Calculated properties

| crystal | symmetry | case | functional | remark | result |
|---|---|---|---|---|---|
| gaseous P(NHMe)3 | - | name: tris(methylamino)phosphine | ωB97M-V//ωB97X-D3(BJ) | not checked against measurements | ionisation energy (vertical) 7.92 eV; adiabatic ionization potential 7.12 eV |
| InGaZnO₄ | P2/m | F-Si pair (Fᵢ–Si_Ga), cation-ordered cell, M = 2 μB at charge +2, M = 1 μB at charge +1 | DD-r2SCAN | the same atoms are lower as another defect; the pair isn't bound at some charges | double donor level (+2/+1) above Ev 0.80 eV; double donor level (+2/+1) below Ec 3.29 eV |
| 2H-phase MoTe₂ (P63/mmc) with 4.17% Ta-for-Mo substitution (dopant concentration 5.4×10²⁰ cm⁻³) | - | bulk layered material, ordered neutral dopants, lattice constants fixed at pristine r2SCAN+rVV10 values, SOC neglected | HSE06 on r2SCAN+rVV10 geometries | not checked against measurements | energy shift on doping of the lowest component of the split conduction band minimum 0.019 eV; spectral weight of the lowest level formed by splitting of the conduction band edge Ec 89 %; ΔEC on doping, 2nd-lowest sublevel of the split edge 0.095 eV; spectral weight of the second-lowest level formed by splitting of the conduction band edge Ec 8 % |
| CoSi₂ | Fm3̄m | random distribution of Zn on the Co sublattice, concentration 9% on the cobalt sublattice, 2.9 per 100 sites overall, frozen ions, orientationally averaged | PBEsol + Kubo-Greenwood | the extrapolation to zero broadening is over 20% unsure | residual electrical resistivity 7.8 micro-ohm cm; residual resistivity per unit defect concentration 2.7 μΩ cm per % of sites |
| additional zinc atom in an amorphous SiOCN matrix containing 11% hydrogen | - | charge state 0, averaged over cells | r2SCAN | the glass is a bond-switching model | Bader charge of Zn at the start of migration 0.82 e; total spin moment at the initial state (IS) of the hop 0.0 Bohr magnetons; distance between Zn and the closest neighboring atom in the initial configuration for migration 1.65 Å; initial-state strain energy of the glass matrix for migration 4.33 eV |
| bixbyite In₂O₃ | Ia3̄ | W-Al pair (W_In–Al_In), charge +3, C1 symmetry, local vibrational mode: the only one found about its light atoms, mainly a stretch of O-Al | HSE06 at r2SCAN's lattice | its lab check passed, but had no case like this | harmonic frequency 666 cm-1 |
| 4H-SiC | - | substitutional K on the C site, 4H polytype, hexagonal carbon site, q = +1, 2 unpaired spins, without phonon-carrier scattering, defect density 1e20 cm⁻³, orientation-averaged | HSE06 (partly with r2SCAN force constants) + T-matrix and Boltzmann transport | the same calculation in r2SCAN missed its lab check on dopants that give free carriers; the defect's scattering is probably a little low; leaves out scattering by the defect's spin or reorientation; from a small supercell, whose images affect the defect strongly | loss of lattice thermal conductivity (LTC) at room temperature 62 %; increase in thermal resistivity at room temperature 3.4 m K/kW |
| one scandium atom incorporated on the cobalt sublattice of CoSi at 0.9 Å below the Co/Si-terminated (100) face | - | structural relaxation displaces scandium from the site | RPBE on rescaled rev-vdW-DF2 geometries | the same calculation in rev-vdW-DF2 missed its lab check on pure metals; the clean slab may be magnetic | formation energy of substitutional Sc on the Co site, referenced to solid Sc and ferromagnetic solid Co -0.17 eV |
| HfO₂(001) (monoclinic, aminated, 3.8 bridging NH₂ + 3.8 bridging OH per nm²) | - | surface Hf atom (bonded to 6 O; 1.7 Å below the adsorbate-free surface's top heavy atom) beside intact adsorbed Cl2, 0.95 nm⁻² coverage | r2SCAN ΔSCF on r2SCAN+rVV10 geometries | its lab check passed, but had no case like this; the surface is metastable, as it has a lower form; its calibration, in a metal, may not carry over; at best metastable, as a reacted form is lower; a bond of the surface opens; less sure for a transition metal in a compound | Hf 4f7/2 binding energy (referenced to the vacuum level of the adsorbate-free surface, calibrated to one measured line) 20.89 eV |
| amorphous GaZnO_x (Ga/Zn = 1/2) | - | O atom (neighbours Zn at 1.89 Å (which has 4 O), Zn at 1.93 Å (4 O), Zn at 1.98 Å (4 O), Zn at 2.07 Å (4 O); 3.54 Å from the defect) at an O vacancy holding two H (charge 0; as two H on metals; the missing O was bonded to 1 Ga and 3 Zn; nearest metals Ga at 1.8 Å, Zn at 2.1 Å, Zn at 2.2 Å, Zn at 3.1 Å and Zn at 3.2 Å) | r2SCAN ΔSCF | not checked against measurements; a learned potential made the glass; includes a lasting rearrangement of the glass | ΔEB(O 1s) with respect to the pristine-film O average 0.00 eV |
| V₂N | P3̄1m | substitutional Sb on the vanadium site | optB86b-vdW on r2SCAN geometries | not checked against measurements | defect formation energy of dissolved Sb, chemical potentials fixed by bulk Sb and bulk V 4.96 eV |
| cubic diamond (C) | - | Sn-N pair (Sn_C–N_C), charge 0, spin 1/2, about Cs symmetry, nucleus: C with 4 C at 1.54 to 1.55 Å, 2.52 Å from the atom with the most spin, mean of 2 alike | PBEsol on HSE06 geometries | - | carbon-13 contact hyperfine coupling 11.7 MHz; axial component b of the carbon-13 hyperfine tensor (A∥ = a + 2b) 1.13 MHz; net spin within the atom's Voronoi cell 0.009 electrons |